1. a-InGaZnO₄ obtained at a quenching rate of 3 K ps⁻¹, O atom (bonded to 3 In at 2.09 to 2.11 Å), defect-free, quenched sample 8: r2SCAN meta-GGA (remark: such values missed their lab check; a learned potential made the glass) ¹⁷O quadrupole coupling C_Q (eQV_zz/h) 2.96 MHz, η (EFG) 0.38